{"formula": "MnO2", "sg": "Pbcn", "xc": "r2SCAN+U", "net magnetic moment μ [μB per atom]": 0.00}
{"formula": "Ca2Sn3O8", "sg": "C2/m", "xc": "DFT (r2SCAN)", "shear modulus [GPa]": 63, "elastic modulus [GPa]": 162}
{"formula": "NaMgScSe3", "sg": "R3m", "xc": "DFT (r2SCAN)", "net magnetic moment μ [μB per atom]": 0.00}
{"formula": "L12 Ni₃Cu", "xc": "DFT (r2SCAN)", "shear modulus [GPa]": 88, "elastic modulus [GPa]": 231}
{"formula": "tetragonal Cu₃GeS₄", "sg": "I4̄2m", "xc": "Meep, on r2SCAN+rVV10", "polarization extinction ratio (PER) of the wire grid at 193 nm [dB]": 32.2, "wire grid polarizer transmission (193 nm) [%]": 27}
{"formula": "monoclinic ScTiO₂(BO₃)", "sg": "Cc", "xc": "hybrid DFT (HSE06)", "theoretical Eg (direct) [eV]": 4.36, "crystallographic density Dx [g/cm3]": 3.77, "energy above the lowest-energy combination of other phases [meV per atom]": 42}
{"formula": "rhombohedral Li₂Ta₂TeO₉", "sg": "R3c", "xc": "hybrid DFT (HSE06)", "net magnetic moment μ [μB per atom]": 0.00}
{"formula": "HfAl3", "sg": "P4/mmm", "xc": "Ziman's formula (on r2SCAN's electron-phonon coupling, with PBEsol's spin-orbit correction)", "temperature coefficient of the phonon-limited resistivity at 300 K (r2SCAN, with any spin-orbit correction) [% per K]": 0.391}